First-principles data

Au$_7$Al (I4/mmm) by PET-OMAD-S (machine-learned potential) => formation energy per atom -0.13 eV/atom